## Hg2Mn2SeTe3 (P3m1)
PBEsol results
net magnetic moment μ: 1.23 μB per atom

## Ir2 Mn1 Ta1 (Pmmm), under biaxial strain of +1.5% in the (001) plane, other dimensions fixed
r2SCAN results
remark: not the ground state
net magnetic moment μ: 0.11 μB per atom

## Mn2In3 (P4/m), on the lattice of Ti2In3
HISS results
net magnetic moment μ: 1.71 μB per atom

## FeCo3N (Pm-3m), +2.4% uniaxial strain along [110], other dimensions held
rMGGAC results
net magnetic moment μ: 1.63 μB per atom

## Co1 Mn1 Ni2 (Pmmm), -1.5% equibiaxial strain in (001)
r2SCAN+rVV10 results
net magnetic moment μ: 0.00 μB per atom

## Co1 Mo5 Ti2 (Pmmm), +3% strain along [100], no Poisson relaxation
HSEsol results
net magnetic moment μ: 0.16 μB per atom

## C4 Cd1 Co1 N4 Se4 (I$\bar{4}$)
HSE06 results
net magnetic moment μ: 0.21 μB per atom

## Ag1 F6 Ru1 (R$\bar{3}$), +2.4% strain along [0001], no Poisson relaxation
PBEsol0 results
net magnetic moment μ: 0.38 μB per atom

## Bi1 Mn2 Na3 O6 (C2)
WC results
net magnetic moment μ: 0.00 μB per atom

## Cl2 O1 V1 (C2/m), in the unit cell of NbOCl$_{2}$
LDA results
net magnetic moment μ: 0.25 μB per atom

## Al1 O3 Ti1 (R$\bar{3}$), +1% equibiaxial strain in (0001)
HSE06 results
net magnetic moment μ: 0.20 μB per atom

## Co4 Cu3 Fe1 (Pmmm)
PBEsol results
net magnetic moment μ: 1.14 μB per atom

## Fe1 Ge2 (I4/mcm), +3% strain along [100], no Poisson relaxation
r2SCAN results
net magnetic moment μ: 0.61 μB per atom

## Bi1 F6 Ti1 (R$\bar{3}$), [0001] axis strained uniaxially by -0.75%
PBEsol results
net magnetic moment μ: 0.12 μB per atom

## Ag1 Co2 Cu2 Ni1 (Amm2)
PBEsol results
net magnetic moment μ: 0.65 μB per atom

## Al1 Co1 Pt1 Ta1 (F$\bar{4}$3m)
WC results
net magnetic moment μ: 0.31 μB per atom

## Cs2 F6 Rh1 (P$\bar{3}$m1)
HSE06 results
net magnetic moment μ: 0.11 μB per atom

## Al2 Ge1 Mn1 (Cmcm)
r2SCAN results
net magnetic moment μ: 0.20 μB per atom

## Co2B (I4/mcm), +1% uniaxial strain along [110], other dimensions held
optB86b-vdW results
net magnetic moment μ: 0.58 μB per atom
experiment: unstrained Co2B (I4/mcm): saturation moment per atom = 0.507 μB (printed per 3d atom)

## In1 Pt1 U1 (P$\bar{6}$2m), +4.5% equibiaxial strain in (10$\bar{1}$0)
r2SCAN results
net magnetic moment μ: 0.86 μB per atom
experiment: unstrained In1 Pt1 U1 (Fe2P type, P-62m): saturation moment per atom = 0.0833 μB (polycrystal, 4.2 K, spontaneous moment)

## Cu3 Mn1 Zn4 (P4/mmm), -0.75% equibiaxial strain in (100)
r2SCAN results
net magnetic moment μ: 0.47 μB per atom

## Ba3 Ir1 O6 (C2/m)
PBEsol+SOC results
net magnetic moment μ: 0.24 μB per atom

## Cr1 In1 Rh2 (I4/mmm)
HSE06 results
net magnetic moment μ: 0.00 μB per atom

## Au6 Mn1 Ti1 (P4/mmm)
BEEF-vdW results
net magnetic moment μ: 0.79 μB per atom

## F1 Na2 S2 V1 (C2/m), shear strain of +1.12% between the [010] and [100] directions
HISS results
net magnetic moment μ: 0.00 μB per atom

## VWS3Se (P3m1), at 2 GPa
rVV10 results
net magnetic moment μ: 0.14 μB per atom

## Al2 Mg2 Mn1 S6 (C2/m)
r2SCAN results
net magnetic moment μ: 0.45 μB per atom

## Eu1 Hg1 (Pm$\bar{3}$m), initial structure: Pnma
PBEsol results
net magnetic moment μ: 3.50 μB per atom

## Lu2Os2O7 (Fd-3m)
r2SCAN results
net magnetic moment μ: 0.36 μB per atom

## Ge1 Mn3 (Pm$\bar{3}$n)
HSE06 results
remark: doubtful
net magnetic moment μ: 3.07 μB per atom
experiment: Ge1 Mn3 (D0_22, I4/mmm): saturation moment per atom = 0.23 μB (298 K, composition Mn3.4Ge)

## Au7 Co1 Si2 (I4/mmm), in the unit cell of CoPt$_{7}$Si$_{2}$
PBEsol+SOC results
net magnetic moment μ: 0.17 μB per atom

## C1 Fe1 Ga1 La2 (P4/mmm), in the unit cell of Sc$_{2}$FeGaC
HISS results
net magnetic moment μ: 0.32 μB per atom